Calculated properties

Formula  Symmetry  Functional  Valence-band spin-splitting energy [meV]  Conduction band spin-splitting energy [meV]
BOS  P1  r2SCAN + SOC  0.00  0.00
monoclinic AsCsF<sub>4</sub>  P2<sub>1</sub>, monoclinic  r2SCAN + SOC  7  10